[r2SCAN+rVV10] an α-In2Se3-type monolayer of Ga2Se2Te (Se-Ga-Se-Ga-Te from the bottom), the polar form is the one with its fourfold metal below, uniform polarization reversal at fixed lattice, starting with the fourfold metal below and sixfold above, s is the path length over all atoms (remark: not checked against measurements; the gap closes away from the polar form, so it's sensitive to the k-mesh): relative energy ΔE at path coordinate s = 2.52 Å = -7.9 meV per 5-atom cell, relative energy ΔE at path coordinate s = 2.83 Å = 11.2 meV per 5-atom cell, relative energy ΔE at path coordinate s = 3.24 Å = 30.3 meV per 5-atom cell, relative energy ΔE at path coordinate s = 3.64 Å = 42.4 meV per 5-atom cell, relative energy ΔE at path coordinate s = 4 Å = 39.8 meV per 5-atom cell, relative energy ΔE at path coordinate s = 4.35 Å = 29.0 meV per 5-atom cell